Calculated properties

Within r2SCAN+rVV10, TiTaS4 (space group C2/m) is found to have an unscreened Drude plasma energy of 3.56 eV, a lowest principal unscreened plasma frequency of 1.28 eV, a lowest plasmon energy of 21.30 eV, an onset of interband transitions of 0.58 eV, a solar absorptivity of the opaque material of 62 % and a fraction of daylight transmitted by a 10-nm-thick film of 46 %.
Mg4YCa3 (space group P4/mmm) was studied in r²SCAN, where its unscreened Drude plasma energy equals 4.39 eV, its lowest principal unscreened plasma frequency equals 3.93 eV, its lowest plasmon energy equals 10.20 eV, its Q_LSP (−ε′/ε″) at 633 nm equals 0.59, its solar absorptivity of the opaque material equals 35 % and its fraction of daylight transmitted by a 10-nm-thick film equals 41 %.
Zn11NiY (space group C2/m) was studied in r²SCAN, where its unscreened Drude plasma energy equals 5.14 eV, its lowest principal unscreened plasma frequency equals 4.73 eV, its lowest plasmon energy equals 12.60 eV, its Q_LSP (−ε′/ε″) at 633 nm equals 0.16, its solar absorptivity of the opaque material equals 33 % and its fraction of daylight transmitted by a 10-nm-thick film equals 20 %.
Within r²SCAN, Al3Nb2 (space group Fdd2) is found to have an unscreened Drude plasma energy of 3.32 eV, a lowest principal unscreened plasma frequency of 3.18 eV, a lowest plasmon energy of 18.03 eV, a solar absorptivity of the opaque material of 47 %, a fraction of daylight transmitted by a 10-nm-thick film of 24 % and a hyperbolic bandwidth of 0.00 eV.
PtCo3 (space group C2/m) was studied in r²SCAN, where its unscreened Drude plasma energy equals 6.47 eV, its lowest principal unscreened plasma frequency equals 6.08 eV, its Q_LSP (−ε′/ε″) at 633 nm equals 0.50, its solar absorptivity of the opaque material equals 29 %, its fraction of daylight transmitted by a 10-nm-thick film equals 19 % and its hyperbolic bandwidth equals 0.00 eV.
Ga2Pd3Ni (space group Ibam) was studied in r²SCAN, where its unscreened Drude plasma energy equals 5.56 eV, its lowest principal unscreened plasma frequency equals 5.43 eV, its Q_LSP (−ε′/ε″) at 633 nm equals 0.17, its solar absorptivity of the opaque material equals 41 %, its fraction of daylight transmitted by a 10-nm-thick film equals 29 % and its hyperbolic bandwidth equals 0.00 eV.
Within r²SCAN, Mo4GaSnC2 (space group P-6m2) is found to have an unscreened Drude plasma energy of 4.78 eV, a lowest principal unscreened plasma frequency of 3.42 eV, a lowest plasmon energy of 19.48 eV, a Q_LSP (−ε′/ε″) at 633 nm of 0.30, a solar absorptivity of the opaque material of 41 % and a fraction of daylight transmitted by a 10-nm-thick film of 28 %.
NiMgSi3 (space group Cmmm) was studied in r²SCAN, where its unscreened Drude plasma energy equals 4.81 eV, its lowest principal unscreened plasma frequency equals 2.27 eV, its lowest plasmon energy equals 17.89 eV, its solar absorptivity of the opaque material equals 43 %, its fraction of daylight transmitted by a 10-nm-thick film equals 23 % and its hyperbolic bandwidth equals 0.00 eV.
Within r²SCAN, Y3S4 (space group C2/m) is found to have an unscreened Drude plasma energy of 3.14 eV, a lowest principal unscreened plasma frequency of 2.63 eV, a lowest plasmon energy of 1.65 eV, a transparency window width above the plasmon energy of 1.76 eV, a solar absorptivity of the opaque material of 69 % and a fraction of daylight transmitted by a 10-nm-thick film of 92 %.
Within r²SCAN, In2PdSr2 (space group C2/m) is found to have an unscreened Drude plasma energy of 3.34 eV, a lowest principal unscreened plasma frequency of 1.83 eV, a lowest plasmon energy of 10.39 eV, a Q_LSP (−ε′/ε″) at 633 nm of 0.58, a solar absorptivity of the opaque material of 37 % and a fraction of daylight transmitted by a 10-nm-thick film of 38 %.
RhMo3B3 (space group Cmcm) was studied in r²SCAN, where its unscreened Drude plasma energy equals 3.51 eV, its lowest principal unscreened plasma frequency equals 2.99 eV, its Q_LSP (−ε′/ε″) at 633 nm equals 0.13, its solar absorptivity of the opaque material equals 37 %, its fraction of daylight transmitted by a 10-nm-thick film equals 17 % and its hyperbolic bandwidth equals 0.00 eV.
CuMg6Si (space group Amm2) was studied in r²SCAN, where its unscreened Drude plasma energy equals 5.47 eV, its lowest principal unscreened plasma frequency equals 5.22 eV, its lowest plasmon energy equals 12.32 eV, its Q_LSP (−ε′/ε″) at 633 nm equals 0.98, its solar absorptivity of the opaque material equals 23 % and its fraction of daylight transmitted by a 10-nm-thick film equals 20 %.